First-principles data

Task: estimate the r²SCAN result for V_O–2H complex near the interface of a-HfO2 on a-InGa3Zn2O8 (a-HfO2 side of interface 1, d = 2.0 Å) (remark: one site in one model; includes a wider rearrangement of the stack; a lower structure may be missing; the passivant doesn't stay bonded at the defect; not checked against measurements).
Answer: binding energy (positive if bound) relative to 2 separate atoms of interstitial H 3.8 Å into the amorphous HfO2 (Fermi level at the VBM of amorphous InGa3Zn2O8) -0.45 eV, binding energy (positive if bound) relative to 2 separate atoms of interstitial H 3.8 Å into the amorphous HfO2 (Fermi level at mid-gap of amorphous InGa3Zn2O8) -0.45 eV and binding energy (positive if bound) relative to 2 separate atoms of interstitial H 3.8 Å into the amorphous HfO2 (Fermi level at the CBM of amorphous InGa3Zn2O8) -0.45 eV

Q: What does RPBE//rev-vdW-DF2 give for CH3C(C)(CH3)NH2(a) → CH3C(C)CH3(a) + NH2(a) on the ruthenium (0001) surface (remark: not checked against measurements)?
A: The reaction energy (each species adsorbed separately) is -0.31 eV.

Task: estimate the r²SCAN result for an O atom (bonded to 3 In and 1 Zn; 3.13 Å from the defect) at an O vacancy (charge 0; the missing O was bonded to 2 In and 1 Ga; nearest metals Ga at 1.1 Å, In at 2.0 Å, In at 3.0 Å, Zn at 3.2 Å and In at 3.6 Å) in amorphous InGaZnO4 (cooled at 270 K/ps) (remark: such values missed their lab check; a learned potential made the glass; includes a lasting rearrangement of the glass).
Answer: quadrupole coupling C_Q of ¹⁷O -2.78 MHz and field-gradient asymmetry η 0.80

Q: What does r²SCAN give for a Na–Zr defect pair (Na_i–Zr_Si) in α-quartz SiO2 (space group P3221) (charge +1, atom: Zr with 4 O at 1.92 to 1.98 Å, part of the defect)?
A: The Bader charge of Zr (ground state) is 2.65 e.

Task: estimate the RPBE//rev-vdW-DF2 result for CH3CHCH(ads) → CH3CCH(ads) + H(ads) on Si-terminated CoSi2(111) (remark: not checked against measurements).
Answer: reaction energy (each species adsorbed separately) -0.02 eV

Q: What does HSE06 on r2SCAN+rVV10 geometries give for t-phase Hf0.5Zr0.5O2 (P42/nmc) with 6.25% Ba (cation-site basis) and 3.12% compensating O vacancies (O-site basis) (lattice-matched to the polar phase's (111) plane under +2% biaxial strain, own minimum-energy orientation, cation disorder from a single Hf15Zr15Ba2O62 SQS) (remark: not checked against measurements; the tetragonal cell is distorted, and is tetragonal only on average)?
A: The calculated band gap (counting any defect levels) is 5.33 eV.

Task: estimate the PW6B95-D3(BJ)//ωB97X-D3(BJ) result for the gas-phase ligand exchange Mo(N(CH3)2)4 + BH3 → MoH(N(CH3)2)3 + BH2N(CH3)2 (remark: not checked against measurements).
Answer: transition-state enthalpy at 298 K (relative to the separated reactants, triplet path, step 2 of 2) -99.8 kJ/mol

Q: What does r2SCAN-D4/SMD//B3LYP-D4 give for hydrolysis of the Hf–O bond in the HfO2 cluster model Hf(OH)2F-OHf(OH)3 by H2O in aqueous solution (3 extra explicit H2O, pure water, hydrolysis reaction) (remark: this method missed its lab check; the metal has fewer neighbors than in many solids, so may react far more easily than its film; the metal may hold too few waters; ωB97M-V's barriers on metals are below measured ones; forms with a further bridge, which can be much lower, were left out)?
A: The Gibbs energy barrier at 25 °C (largest rise from the reactants or any minimum reached first) is 51.4 kJ/mol and the log10 of the Eyring rate per bond in s⁻¹ (25 °C, in pure water) is 3.8.

Task: estimate the DD-PBE0 result for the O-site N dopant in amorphous InGaZnO (In/Ga/Zn = 4/2/3) (O site originally coordinated by Ga (1.83 Å), Zn (2.03 Å) and In (2.18 Å), EF at the CBM, referenced to ½N2 and ½O2) (remark: a learned potential made the glass; not checked against measurements, and a related check on crystals missed; a single hole may be bound too weakly; one site in one model).
Answer: formation energy (charge 0) 4.40 eV

Q: What does r²SCAN give for an O atom (bonded to 2 In, 1 Ga and 1 Zn; to 2 In and 1 Zn without the defect; 3.63 Å from the defect) at an O vacancy holding one H (charge -1; as H on metal; the missing O was bonded to 2 In and 1 Ga; nearest metals Ga at 1.8 Å, In at 2.2 Å, In at 2.2 Å, Ga at 3.4 Å and In at 3.5 Å) in amorphous mixed oxide of indium, gallium and zinc in the atomic proportions 2:3:1 (remark: such values missed their lab check; a learned potential made the glass; it may ionize in a larger cell; metals trap two of the electrons, and in HSE06 such forms are almost never as stable as charge +1; includes a lasting rearrangement of the glass; the sign means little, as η is near 1)?
A: The quadrupole coupling C_Q of ¹⁷O is -3.15 MHz and the field-gradient asymmetry η is 0.93.

Task: estimate the transition-state theory on r2SCAN+rVV10 result for the reaction MoF6 → MoF5* + F* (dissociative adsorption) on bare Rh(111) (0.99 nm² cell) (remark: this method missed its lab check on barriers; r2SCAN+rVV10's magnetism here may be an artefact).
Answer: log10 of the rate constant of crossing the barrier in s⁻¹ (from the adsorbed state, 100 °C) 7.5, log10 of the rate constant of crossing the barrier in s⁻¹ (from the adsorbed state, 200 °C) 8.4, log10 of the rate constant of crossing the barrier in s⁻¹ (from the adsorbed state, 300 °C) 8.9 and log10 of the rate constant of crossing the barrier in s⁻¹ (from the adsorbed state, 400 °C) 9.3

Q: What does PBEsol give for wurtzite GaN alloyed with Lu at 16.7% of the cation sites (biaxially strained (-1%) (0001) film, single Ga40Lu8N48 SQS, coherent polarization reversal through the layered hexagonal phase) (remark: not checked against measurements)?
A: The switching barrier is 481.1 meV per formula unit, the energy of the reversed state relative to the start, with the dopants left in place is 1.7 meV per formula unit and the spontaneous polarization (half the charge switched along c) is 127.6 μC/cm².

Q: What does PBEsol give for cadmium-doped ZnO, hexagonal BN-like polymorph with planarity enforced, 50% cation-site doping (fully relaxed, single Zn24Cd24O48 SQS) (remark: not checked against measurements)?
A: The lattice constant a is 3.619 Å and the lattice constant c is 4.644 Å.

Task: estimate the LAK result for Ta2Se3 (space group P21/m) (DFT-r2SCAN optimised structure, b0 < a0 < c0).
Answer: product ρλ of resistivity and mean free path (constant mean free path, from the conductivity's mean over directions) 39.1 ×10⁻¹⁶ Ω m²

Q: What does ωB97M-V without VV10//ωB97X-D3(BJ) give for gaseous Si(SiH3)F (name: fluoro(silyl)silicon) (remark: not checked against measurements)?
A: The mean static electronic polarizability is 9.80 Å³.

Task: estimate the transition-state theory with Eckart tunneling on ωB97M-V//ωB97X-D3(BJ) result for the gas-phase reaction NH3 + Si(OCH3)(OSiH3)3 → CH3OH + Si(NH2)(OSiH3)3 (second reactant: a molecular model of a methoxy group; surface modeled: silica) (remark: not checked against measurements).
Answer: log10 of the reaction probability per collision (100 °C, high-pressure limit) -24.3, log10 of the reaction probability per collision (200 °C, high-pressure limit) -20.4, log10 of the reaction probability per collision (300 °C, high-pressure limit) -17.8 and log10 of the reaction probability per collision (400 °C, high-pressure limit) -16.0